Q: What does DFT (r2SCAN) give for ZrO2:(Gd,Nb) in the polar Pca2₁ phase, on 3.12% and 3.12% of cation sites respectively (no applied stress, random alloy modelled by one Zr30GdNbO64 SQS, single-domain, axis convention: 1 the longest axis, 3 parallel to P on the fluorite-referenced branch) (remark: not checked against measurements)?
A: The piezoelectric tensor component d33 is -2.0 pm/V, the piezoelectric tensor component d31 is -4.8 pm/V, the piezoelectric tensor component d32 is -2.9 pm/V, the piezoelectric tensor component d15 is -4.1 pm/V, the piezoelectric tensor component d24 is 9.3 pm/V and the substrate-clamped piezoelectric response d33,f along c is -4.25 pm/V.

Q: What does r²SCAN + T-matrix and Boltzmann transport give for Be incorporated on the Hf sublattice (BeHf) in baddeleyite-type hafnium dioxide (1×10²⁰ cm⁻³ defects in the -2 charge state, Be displaced on relaxation into an interstitial–vacancy-like pair, without phonon–carrier scattering) (remark: this method missed its lab check on dopants that give free carriers; the defect's scattering is probably a little low; the host's anharmonic force constants fit less well than usual)?
A: The mean phonon scattering rate at 1.5 THz due solely to defect-induced IFC changes is 23 ns⁻¹, the mean phonon scattering rate at 2 THz due solely to defect-induced IFC changes is 140 ns⁻¹, the mean phonon scattering rate at 3 THz due solely to defect-induced IFC changes is 90 ns⁻¹, the mean phonon scattering rate at 4 THz due solely to defect-induced IFC changes is 80 ns⁻¹, the mean phonon scattering rate at 6 THz due solely to defect-induced IFC changes is 93 ns⁻¹ and the mean phonon scattering rate at 8 THz due solely to defect-induced IFC changes is 99 ns⁻¹.